| formula | symmetry | case | functional | result |
|---|---|---|---|---|
| VPdAs | #189 | - | DFT-LDA | mass density 8.96 g/cc; ΔE vs. competing phases 171 meV per atom; electronic density of states at the Fermi level N(E_F) 0.98 per eV per atom |
| RuSi2O6 | #15 | - | r2SCAN meta-GGA | mass density 4.05 g/cc; ΔE vs. competing phases 149 meV per atom; cohesive energy (E_coh) 5.89 eV per atom |
| La2GeTe4 | Cmcm | - | r²SCAN+rVV10 | mass density 6.68 g/cc; ΔE vs. competing phases 71 meV per atom; cohesive energy (E_coh) 4.56 eV per atom; electronic density of states at the Fermi level N(E_F) 0.20 per eV per atom |
| Sr3AuPO2 | Pmma | - | r2SCAN meta-GGA | mass density 5.86 g/cc; ΔE vs. competing phases 192 meV per atom; cohesive energy (E_coh) 4.51 eV per atom |
| CaP | P63/mmc | - | r2SCAN meta-GGA | mass density 2.44 g/cc; cohesive energy (E_coh) 3.99 eV per atom |
| MgTi3V9O16 | #166 | - | r²SCAN+U | mass density 4.72 g/cc; ΔE vs. competing phases 13 meV per atom |
| GeRu2O5 | #36 | - | r2SCAN meta-GGA | mass density 7.15 g/cc; ΔE vs. competing phases 89 meV per atom; cohesive energy (E_coh) 5.10 eV per atom; electronic density of states at the Fermi level N(E_F) 0.33 per eV per atom |
| TaWTe5 | #11 | no spin | r²SCAN+rVV10 | mass density 8.69 g/cc; cohesive energy (E_coh) 4.37 eV per atom; electronic density of states at the Fermi level N(E_F) 0.243 per eV per atom |
| In3NbS6 | #1 | - | r²SCAN+rVV10 | mass density 4.69 g/cc; ΔE vs. competing phases 15 meV per atom; cohesive energy (E_coh) 4.22 eV per atom |
| YFe | #141 | - | r2SCAN meta-GGA | mass density 5.43 g/cc; ΔE vs. competing phases 131 meV per atom; cohesive energy (E_coh) 4.27 eV per atom; electronic density of states at the Fermi level N(E_F) 0.72 per eV per atom |
| La3Zr5Ta2 | #59 | - | r2SCAN meta-GGA | mass density 8.01 g/cc; ΔE vs. competing phases 71 meV per atom; cohesive energy (E_coh) 5.55 eV per atom; electronic density of states at the Fermi level N(E_F) 1.14 per eV per atom |
| Ba2PdMoTe4 | P42/mcm | - | r2SCAN meta-GGA | mass density 6.21 g/cc; ΔE vs. competing phases 323 meV per atom; cohesive energy (E_coh) 3.77 eV per atom; electronic density of states at the Fermi level N(E_F) 0.40 per eV per atom |
| BiCoMn2O6 | #164 | - | r²SCAN+U+rVV10 | mass density 6.64 g/cc; ΔE vs. competing phases 259 meV per atom; electronic density of states at the Fermi level N(E_F) 0.22 per eV per atom |
| Sr4ScO5 | P-1 | - | r2SCAN meta-GGA | mass density 5.08 g/cc; ΔE vs. competing phases 121 meV per atom; cohesive energy (E_coh) 5.48 eV per atom; electronic density of states at the Fermi level N(E_F) 0.18 per eV per atom |
| CsTl2Fe3O6 | P21 | - | r²SCAN+rVV10 | mass density 6.02 g/cc; ΔE vs. competing phases 56 meV per atom; cohesive energy (E_coh) 4.59 eV per atom |
| In2Sb2Te3 | #166 | - | rev-vdW-DF2 | mass density 6.55 g/cc; ΔE vs. competing phases 1 meV per atom; electronic density of states at the Fermi level N(E_F) 0.26 per eV per atom |
| YBiIn2O6 | #157 | - | r²SCAN+rVV10 | mass density 7.19 g/cc; ΔE vs. competing phases 47 meV per atom; cohesive energy (E_coh) 5.16 eV per atom |
| Al2N | #156 | - | r2SCAN meta-GGA | mass density 2.93 g/cc; ΔE vs. competing phases 141 meV per atom; cohesive energy (E_coh) 4.94 eV per atom; electronic density of states at the Fermi level N(E_F) 0.16 per eV per atom |
| NiW2O6 | #136 | - | r²SCAN+U | mass density 8.96 g/cc; ΔE vs. competing phases 57 meV per atom |
| CuAlCrO4 | #74 | - | r²SCAN+U | mass density 4.98 g/cc; ΔE vs. competing phases 27 meV per atom |
| CaAl2HfO6 | #61 | - | r2SCAN meta-GGA | mass density 4.94 g/cc; ΔE vs. competing phases 18 meV per atom; cohesive energy (E_coh) 6.74 eV per atom |
| CoNiCu3 | R-3m | - | r2SCAN meta-GGA | mass density 9.24 g/cc; ΔE vs. competing phases 28 meV per atom; cohesive energy (E_coh) 4.19 eV per atom; electronic density of states at the Fermi level N(E_F) 0.62 per eV per atom |
| Ca3Bi2O | #63 | - | r²SCAN+rVV10 | mass density 5.83 g/cc; ΔE vs. competing phases 38 meV per atom; cohesive energy (E_coh) 4.12 eV per atom; electronic density of states at the Fermi level N(E_F) 0.13 per eV per atom |
| CoSn2 | I4/mcm | - | r2SCAN meta-GGA | mass density 9.04 g/cc; ΔE vs. competing phases 112 meV per atom; cohesive energy (E_coh) 3.64 eV per atom; electronic density of states at the Fermi level N(E_F) 0.29 per eV per atom |